## carbon (C) [Fd-3m], Be on a lattice site neighboring N on a lattice site, charge 0, spin 1/2, about Cs symmetry, nucleus: C with 3 C at 1.50 to 1.53 Å and 1 Be at 1.64 Å, 2.7 Å from the atom with the most spin, mean of 2 alike
hybrid DFT (HSE06) results
principal ¹³C hyperfine coupling constant of smallest magnitude: 11.1 MHz
principal ¹³C hyperfine coupling constant of intermediate magnitude: 11.7 MHz
principal ¹³C hyperfine coupling constant of largest magnitude: 37.7 MHz
core spin-polarisation contribution to the ¹³C Fermi contact term: -9.14 MHz

## bare rutile TiO2(110), ordered monolayer of the carboxylic acid C13H10O2 (R-COOH → RCOO* + H*, R = biphenyl-4-yl, H* on a surface anion), 5.23 molecules per nm², 2 per cell
rev-vdW-DF2 results
remark: not checked against measurements; sensitive to the slab's thickness; not every molecule is bonded to the surface; protons moved, so the layer isn't quite the equation's product
ΔE_rxn per molecule (vs uncoated surface + gas, negative if favourable): -2.01 eV
monolayer formation energy per unit area from the uncoated surface and the gas (negative if favourable): -10.5 eV/nm²